Simulation summary

ωB97X-D3(BJ) predicts that the transition state of the gas-phase reaction Hf(MeCp)2(CH3)2 + Si(OH)(NH2)3 → Hf(OSi(NH2)3)(MeCp)(CH3)2 + MeCpH (singlet path; second reactant: a molecular model of a silanol on nitride; surface modeled: silicon nitride; MeCpH: 1-methylcyclopentadiene) has an interatomic distance R(Hf-C) of the cleaving bond of 2.66 angstrom, a Hf-C Mayer bond order (breaking bond) of 0.64, an interatomic distance R(H-O) of the cleaving bond of 1.24 angstrom, a H-O Mayer bond order (breaking bond) of 0.36, a forming Hf–O bond length of 2.12 angstrom and a MBO(Hf···O) for the bond being formed of 0.56. ωB97X-D3(BJ) predicts that the transition state of the gas-phase reaction Hf(CH3)2Cp2 + HOSiH2OSiH2OH → Hf(OSiH2OSiH2OH)(CH3)2Cp + CpH (singlet path; second reactant: a molecular model of a pair of neighbouring silanols; surface modeled: silica) (remark: another of the model's groups binds in the highest saddle, which may lie too low) has an interatomic distance R(Hf-C) of the cleaving bond of 3.36 angstrom, a Hf-C Mayer bond order (breaking bond) of 0.26, an interatomic distance R(H-O) of the cleaving bond of 1.18 angstrom, a H-O Mayer bond order (breaking bond) of 0.40, a forming Hf–O bond length of 2.18 angstrom and a MBO(Hf···O) for the bond being formed of 0.52. ωB97X-D3(BJ) gives gaseous Hf(CH2SiMe3)Cl3⁻ (doublet, anion of: trichloro(trimethylsilylmethyl)hafnium) a distance from central Hf to ligand C of 2.250 angstrom, a distance from central Hf to ligand Cl of 2.428 angstrom, a smallest C–Hf–Cl bond angle of 94 °, a largest ∠C–Hf–Cl of 131 °, a minimum Cl-Hf-Cl angle of 98 ° and a largest chlorine–hafnium–chlorine bond angle of 148 °. ωB97X-D3(BJ) predicts that the transition state of the gas-phase reaction HfCp2Cl2 + Si(OH)(NH2)3 → Hf(OSi(NH2)3)CpCl2 + CpH (singlet path; second reactant: a molecular model of a silanol on nitride; surface modeled: silicon nitride) (remark: another of the model's groups binds in the highest saddle, which may lie too low) has an interatomic distance R(Hf-C) of the cleaving bond of 2.67 angstrom, a Hf-C Mayer bond order (breaking bond) of 0.86, an interatomic distance R(H-O) of the cleaving bond of 1.31 angstrom, a H-O Mayer bond order (breaking bond) of 0.30, a forming Hf–O bond length of 2.11 angstrom and a MBO(Hf···O) for the bond being formed of 0.60. ωB97X-D3(BJ) gives the gas-phase reaction Hf(N(CH3)2)3Cp + cyclo[NHSiH2NHSiH2] → Hf(cyclo[NSiH2NHSiH2])(N(CH3)2)3 + CpH (second reactant: a molecular model of a silazane ring of two Si; surface modeled: silicon nitride) a r(Hf–C) of the reacting bond in the first reactant of 2.51 angstrom, a Hf–C Mayer bond order in the first reactant (reacting bond) of 1.60 and a Hirshfeld charge q_Hf in reactant 1 of 0.63 e. ωB97X-D3(BJ) gives the gas-phase reaction Hf(MeCp)2(CH3)2 + cyclo[OSiH2OSiH2] → Hf(OSiH2OSiH2CH3)(MeCp)2(CH3) (second reactant: a molecular model of a siloxane ring of two Si; surface modeled: silica) an interatomic distance of the former Hf–C bond in the product of 4.86 angstrom, a Hf–C Mayer bond order in the product (broken bond) of 0.00, a newly formed Hf–O bond distance in the product of 1.98 angstrom, a BO_Mayer(Hf–O) of the new bond in the product of 0.92, a newly formed Si–C bond distance in the product of 1.86 angstrom and a BO_Mayer(Si–C) of the new bond in the product of 1.12. ωB97X-D3(BJ) predicts that gaseous HfEt (name: ethylhafnium) has a distance from central Hf to ligand C of 2.167 angstrom. ωB97X-D3(BJ) predicts that the product complex of the gas-phase reaction Hf(CH3O)(MeCp)2(CH3) + SiH(NH2)3 → HfH(CH3O)(MeCp)2 + Si(CH3)(NH2)3 (singlet; second reactant: a molecular model of a hydride on nitride; surface modeled: silicon nitride) has a length of the Hf–C bond that is cleaved in the reaction of 4.48 angstrom, a MBO(Hf–C) for the bond broken during the reaction of 0.00, a length of the Si–H bond that is cleaved in the reaction of 3.72 angstrom, a MBO(Si–H) for the bond broken during the reaction of 0.00, a r(Hf–H) for the bond made in the reaction of 1.85 angstrom and a Mayer bond order (MBO) of the Hf–H bond created during the reaction of 0.94. ωB97X-D3(BJ) predicts that the gas-phase reaction Hf(CH3)2Cp2 + cyclo[NHSiH2NHSiH2] → Hf(NHSiH2NHSiH2(cyclo[CHCHCHCHCH]))(CH3)2Cp (second reactant: a molecular model of a silazane ring of two Si; surface modeled: silicon nitride) has a r(Hf–C) of the reacting bond in the first reactant of 2.50 angstrom, a Hf–C Mayer bond order in the first reactant (reacting bond) of 1.67 and a Hirshfeld charge q_Hf in reactant 1 of 0.53 e. ωB97X-D3(BJ) predicts that the reactant complex of the gas-phase reaction Hf(CH3)2Cp2 + Si(OH)2(OSiH3)2 → Hf(OSi(OH)(OSiH3)2)(CH3)2Cp + CpH (singlet; second reactant: a molecular model of a geminal silanol; surface modeled: silica) has a length of the Hf–C bond that is cleaved in the reaction of 2.49 angstrom, a MBO(Hf–C) for the bond broken during the reaction of 1.75, a length of the H–O bond that is cleaved in the reaction of 0.97 angstrom, a MBO(H–O) for the bond broken during the reaction of 0.89, a r(Hf–O) for the bond made in the reaction of 4.08 angstrom and a Mayer bond order (MBO) of the Hf–O bond created during the reaction of 0.00. ωB97X-D3(BJ) gives the transition state of the gas-phase reaction HfCpCl3 + SiCl(OSiH3)3 → HfCl4 + Si(OSiH3)3(cyclo[CHCHCHCHCH]) (singlet path; second reactant: a molecular model of a chloride; surface modeled: silica) an interatomic distance R(Hf-C) of the cleaving bond of 2.54 angstrom, a Hf-C Mayer bond order (breaking bond) of 1.36, an interatomic distance R(Si-Cl) of the cleaving bond of 2.96 angstrom, a Si-Cl Mayer bond order (breaking bond) of 0.18, a forming Hf–Cl bond length of 2.42 angstrom and a MBO(Hf···Cl) for the bond being formed of 0.90. ωB97X-D3(BJ) gives the gas-phase reaction Hf(CH3O)3Cp + HOSiH2OSiH2OH → Hf(OSiH2OSiH2OH)(CH3O)3 + CpH (second reactant: a molecular model of a pair of neighbouring silanols; surface modeled: silica) a r(Hf–C) of the reacting bond in the first reactant of 2.51 angstrom, a Hf–C Mayer bond order in the first reactant (reacting bond) of 1.56, a Hirshfeld charge q_Hf in reactant 1 of 0.73 e, a H-O distance (shorter reacting bond in the second reactant) of 0.96 Å, a H-O Mayer bond order (shorter reacting bond in the second reactant) of 0.94 and a H-O distance (longer reacting bond in the second reactant) of 0.97 Å.